First-principles data

With GGA-PBEsol, we obtain for a slab cut parallel to the (0001) plane of Zr2CuZn6 (about 11 Å thick (on the ordered crystal's own axes), with Ag for the outermost Zn) a mean density of states in a window of roughly ±0.2 eV centred on EF of 0.667 states/eV per atom.

With HSE03, we obtain for the (100) face of tetragonal Ca2CuFeO3Se [P4/nmm] (9.5 Å film) a magnetic moment per atom of 0.62 Bohr magnetons per atom.

Calculations on orthorhombic LaY3As4 [Cmmm] with GGA-PBEsol yield a mean density of states in a window of roughly ±0.4 eV centred on EF of 0.138 states/eV per atom.

Calculations on tetragonal Cs2HfBrCl4I [I4mm] with HSE (remark: doubtful) yield a CBM effective mass of 1.78 m0.